Simulation summary

bcc Nb | PBE | DOS within ~0.2 eV of E_F: 1.536 states/eV per atom | average v_F: 5.533 10⁵ m/s
CoVAs2 (Pmn21) | PBE | DOS within ~0.2 eV of E_F: 0.548 states/eV per atom | spin polarisation in the vicinity of the Fermi level: -4.82 % | largest local spin magnetic moment μ_spin: 0.954 Bohr magnetons
NiAs-type AlP, +1% equibiaxial strain in (0001), other strain components zero | PBEsol | DOS within ~0.2 eV of E_F: 0.160 states/eV per atom | average v_F: 6.081 10⁵ m/s | energy difference ΔE with respect to the unstrained lattice: 2.574 meV/atom | average in-plane stress (tensile positive): 2.461 GPa
PdIrGe2 (No. 26) | r2SCAN | DOS within ~0.2 eV of E_F: 0.168 states/eV per atom
V2SbTe2 (No. 194) | rev-vdW-DF2 | DOS within ~0.2 eV of E_F: 0.808 states/eV per atom | spin polarisation in the vicinity of the Fermi level: 52.13 % | largest local spin magnetic moment μ_spin: 1.417 Bohr magnetons
Zr2Te3Se, two-dimensional structure | r2SCAN | DOS within ~0.2 eV of E_F: 0.153 states/eV per atom
Cu2Sc (No. 139) | PBEsol | DOS within ~0.2 eV of E_F: 0.395 states/eV per atom | average v_F: 5.056 10⁵ m/s
ZrReSe3Te (P3m1), at 6 GPa | vdW-DF | DOS within ~0.2 eV of E_F: 0.688 states/eV per atom